Computed values

V8Mo in I4/mmm, (1 0 0) surface, slab thickness = 8.9 Å by DFT (r2SCAN) => surface energy 2.7 J/m²
Sc2In3N5 in R3m, (11-20) surface, 3.5 Å film by HISS (remark: doubtful: it includes the strain energy of another functional's geometry) => surface energy 1.4 J/m²
Cd4HgS4Te in Imm2, (0 1 0) surface, slab thickness = 8.5 Å by hybrid DFT (HSE06) => surface energy 0.3 J/m²
IrRhZnAl in F-43m, (1 1 0) surface, slab thickness = 8.4 Å by OFR2 (remark: doubtful: it includes the strain energy of another functional's geometry) => surface energy 2.2 J/m²
Sc2Au3Ag in P4mm, (1 1 0) surface, slab thickness = 9.9 Å by HSEsol (remark: doubtful: it includes the strain energy of another functional's geometry) => surface energy 1.4 J/m²
half-Heusler ScPtSn, (1 1 0) surface, slab thickness = 9.0 Å by PET-OMat-S (machine-learned potential) => surface energy 1.1 J/m²
YRu2GeSi in I4mm, (1 0 0) surface, slab thickness = 8.3 Å by PET-OMat-S (machine-learned potential) => surface energy 2.0 J/m²
RbClF in I4/mmm, (1 1 0) surface, slab thickness = 8.4 Å by SevenNet-l3i5 (machine-learned potential) => surface energy 0.1 J/m²
BNbO4 in F-43m, (1 1 0) surface, slab thickness = 8.1 Å by DFT (LDA) (remark: doubtful: it includes the strain energy of another functional's geometry) => surface energy 2.3 J/m²
Ta3Al in Cmcm, (0 1 0) surface, slab thickness = 14.2 Å by DFT (PBEsol) => surface energy 2.7 J/m²
ErCu2In in Fm-3m, (1 1 0) surface, slab thickness = 9.2 Å by DFT (PBEsol) => surface energy 1.2 J/m²
MgCu2GeSe4 in I-42m, (1 0 0) surface, slab thickness = 8.6 Å by r²SCAN+D3(BJ) => surface energy 1.0 J/m²
Y3Au2Zn in P4/mmm, (1 1 0) surface, slab thickness = 5.0 Å by HSEsol (remark: doubtful: it includes the strain energy of another functional's geometry) => surface energy 1.2 J/m²
Y3Sc7 in C2/m, (0 1 0) surface, slab thickness = 7.0 Å by DFT (PBEsol) => surface energy 1.2 J/m²
HfSnS2 in R-3m, (11-20) surface, 13.9 Å film by TM (remark: doubtful: it includes the strain energy of another functional's geometry) => surface energy 0.8 J/m²
SrPdSi3 in I4mm, (1 0 0) surface, slab thickness = 4.3 Å by hybrid DFT (HSE06) (remark: doubtful: it includes the strain energy of another functional's geometry) => surface energy 0.9 J/m²
Sr2Sc2O5 in C2/m, (001) surface, 11.1 Å film by SevenNet-l3i5+D3(BJ) (machine-learned potential) (remark: doubtful: the cells may differ in a second way, such as a distortion that only some of them made, so their differences needn't come from the stated change) => surface energy 1.3 J/m²
CaScAuTe3 in P21/m, (001) surface, 9.6 Å film by DFT (r2SCAN) (remark: doubtful: it includes the strain energy of another functional's geometry) => surface energy 0.2 J/m²
Mg3Y3IrPt2 in P-62m, (10-10) surface, slab thickness = 6.3 Å by HISS (remark: doubtful: it includes the strain energy of another functional's geometry) => surface energy 1.2 J/m²
Ag2Cu7 in Immm, (0 0 1) surface, slab thickness = 12.5 Å by PET-OMat-S (machine-learned potential) => surface energy 0.9 J/m²
BeCN2 in I-42d, (1 1 0) surface, slab thickness = 10.9 Å by hybrid DFT (HSE06) => surface energy 0.2 J/m²
Sc2Ag2SnS6 in C2/m, (010) surface, 5.6 Å film by r²SCAN+rVV10 => surface energy 1.2 J/m²
BaGa2Si2 in Cmcm, (1 0 0) surface, slab thickness = 6.4 Å by DFT (PBEsol) => surface energy 0.8 J/m²
Y5N in R-3m, (11-20) surface, slab thickness = 6.9 Å by r²SCAN+SOC (remark: doubtful: it includes the strain energy of another functional's geometry) => surface energy 1.2 J/m²
RbMgBi in P4/nmm, (1 0 0) surface, slab thickness = 12.4 Å by WC (remark: doubtful: it includes the strain energy of another functional's geometry) => surface energy 0.4 J/m²
SrPtPdO6 in P312, (11-20) surface, slab thickness = 10.4 Å by SevenNet-0 (machine-learned potential) => surface energy 0.9 J/m²
Zr2Ni4InGa in P-3m1, (10-10) surface, slab thickness = 10.8 Å by DFT (PBEsol) => surface energy 2.3 J/m²
MnCu4In in P63mc, (10-10) surface, slab thickness = 12.7 Å by hybrid DFT (HSE06) (remark: doubtful: it includes the strain energy of another functional's geometry) => surface energy 1.3 J/m²
UCu2P2 in P-3m1, (11-20) surface, slab thickness = 3.8 Å by DFT (r2SCAN) (remark: doubtful: it includes the strain energy of another functional's geometry) => surface energy 1.2 J/m²
Rh2NiGa3 in P4/mmm, (1 0 1) surface, slab thickness = 11.3 Å by MACE-MPA-0 (machine-learned potential) => surface energy 1.6 J/m²
PdAu4In in C2/m, (1 0 0) surface, slab thickness = 17.4 Å by hybrid DFT (HSE06) (remark: doubtful: it includes the strain energy of another functional's geometry) => surface energy 1.0 J/m²
BaAg2Al2 in I4/mmm, (1 0 0) surface, slab thickness = 4.4 Å by DFT (LDA) (remark: doubtful: it includes the strain energy of another functional's geometry) => surface energy 1.0 J/m²